Simulation summary

Within r2SCAN+rVV10, a freestanding (010)-oriented antipolar Pbca ZrO<sub>2</sub> thin film with a thickness of 6 cation layers (indexed on a 10.1 × 5.3 × 5.1 Å cell, with 2 H2O taken up on each face per 51 Å² cell) (remark: not checked against measurements) is found to have a mean bond length of O bound to 2 cations (at the surface) of 1.99 Å, a mean Bader charge of O bound to 2 cations (at the surface) of -1.27 e, a mean bond length of O bound to 3 cations (at the surface) of 2.12 Å, a mean Bader charge of O bound to 3 cations (at the surface) of -1.34 e, a mean bond length of OH bound to 2 cations (at the surface) of 2.19 Å and a mean Bader charge of OH bound to 2 cations (at the surface) of -0.68 e. a freestanding (101)-oriented Hf<sub>0.5</sub>Zr<sub>0.5</sub>O<sub>2</sub> thin film 8 cation layers thick, cut from the ferroelectric orthorhombic Pca2_1 phase (polar axis c, Hf and Zr in alternate planes, bare) was studied in r2SCAN+rVV10 (remark: not checked against measurements), where its mean bond length of O bound to 2 cations (at the polarization's negative face) equals 1.99 Å, its mean Bader charge of O bound to 2 cations (at the polarization's negative face) equals -1.24 e, its mean bond length of O bound to 3 cations (at the polarization's negative face) equals 2.14 Å and its mean Bader charge of O bound to 3 cations (at the polarization's negative face) equals -1.31 e. a free-standing (001) film of 12 cation layers cut from polar orthorhombic (Pca21) HfO2 (polar axis c, with 2 H2O taken up on each face and 1 × (H⁺ taken off on the positive face and H⁺ added on the negative face) per 26 Å² cell) was studied in r2SCAN+rVV10 (remark: not checked against measurements), where its mean bond length of O bound to 2 cations (at the polarization's positive face) equals 2.01 Å, its mean Bader charge of O bound to 2 cations (at the polarization's positive face) equals -1.30 e, its mean bond length of OH bound to 2 cations (at the polarization's positive face) equals 2.16 Å and its mean Bader charge of OH bound to 2 cations (at the polarization's positive face) equals -0.68 e.